Crystal & Space group & Theory & Shear elastic modulus [GPa] & Modulus of elasticity [GPa] & Poisson coefficient & Density [g/cm3] & Bulk modulus of elasticity [GPa] & Universal anisotropic index & measured \\
\hline
Sr$_2$NiPdIn$_4$ & Amm2 & DFT-r2SCAN & 27.7 & 70.6 & 0.27 & 6.88 & 48.4 & 0.81 & - \\
Sc$_5$MgCo$_4$ & P4/mmm & DFT-r2SCAN & 53.2 & 130 & 0.23 & 4.67 & 78.3 & 0.14 & - \\
Mg$_2$Ni$_3$Zn & P6$_3$/mmc & DFT-r2SCAN & 50.0 & 132 & 0.32 & 5.99 & 122 & 0.05 & - \\
W$_5$As$_4$ & I4/m & DFT-r2SCAN & 99.8 & 253 & 0.27 & 13.3 & 183 & 0.58 & - \\
Y6Ir5Au & Immm & DFT-r2SCAN & 44.6 & 120 & 0.35 & 11.5 & 131 & 0.18 & - \\
Ca$_4$P$_6$O$_{19}$ & P$\bar{1}$ & DFT-r2SCAN & 32.0 & 83.2 & 0.30 & 2.89 & 68.5 & 0.96 & - \\
GeSb$_4$Se$_4$ & P$\bar{3}$m1 & r²SCAN+rVV10 & 22.2 & 55.0 & 0.24 & 5.94 & 29.4 & 2.7 & - \\
CaFeNiAs$_2$ & I$\bar{4}$m2 & DFT-r2SCAN & 28.4 & 74.5 & 0.31 & 5.82 & 57.3 & 1.9 & - \\
Nd$_4$Mg$_7$Ge$_6$ & C2/m & DFT-r2SCAN & 47.0 & 113 & 0.21 & 5.05 & 64.0 & 0.18 & - \\
Ba3Ca & Immm & DFT-r2SCAN & 6.6 & 16.2 & 0.23 & 3.12 & 10.1 & 1.8 & - \\
Zn$_2$GaSbO$_6$ & R3 & DFT-r2SCAN & 87.3 & 229 & 0.31 & 6.66 & 202 & 0.22 & - \\
YSc$_2$Ni$_4$Ge$_4$ & Immm & DFT-r2SCAN & 86.3 & 213 & 0.24 & 6.89 & 135 & 0.06 & - \\
HfMnPt$_6$ & P4/mmm & DFT-r2SCAN & 97.2 & 256 & 0.32 & 18.7 & 236 & 0.34 & - \\
GaMoF$_6$ & R$\bar{3}$ & r²SCAN+U & 32.3 & 73.8 & 0.14 & 4.56 & 30.0 & 4.7 & - \\
CsSnS$_3$ & P$\bar{1}$ & r²SCAN+rVV10 & 8.9 & 23.2 & 0.30 & 3.83 & 9.9 & 11 & density = 3.78 g/cm³ (triclinic, single crystal, calculated from X-ray cell) \\
Ca$_5$(BO$_3$)$_3$F & Cm & DFT-r2SCAN & 36.6 & 97.3 & 0.33 & 2.91 & 95.8 & 0.98 & - \\